Simulation summary

Within r2SCAN on HSE06 geometries, the point defect Li_Zr in monoclinic ZrO2 [P2_1/c, #14] (charge -2, spin 1/2, about C1 symmetry, nucleus: Zr with 7 O at 2.05 to 2.27 Å, 4.77 Å from the atom with the most spin) (remark: this charge is never the stable one; the isotropic part lacks core polarization; in a test radical the isotropic part was over 25% off the all-electron value) is found to have an axial hyperfine parameter b of ⁹¹Zr (defined by A∥ = a + 2b) of -0.84 MHz.

The (Si_Hf + W_Hf) complex in HfZrO4 [Pc, #7] (polar orthorhombic phase, Hf and Zr in alternate (001) planes, charge 0, spin 1, about C1 symmetry, nucleus: Zr with 7 O at 2.11 to 2.30 Å, 3.36 Å from the atom with the most spin) was studied in DD-PBE0 on HSE06 geometries (remark: hardly checked against measurements for such a metal; the isotropic part lacks core polarization), where its axial hyperfine parameter b of ⁹¹Zr (defined by A∥ = a + 2b) equals -0.51 MHz.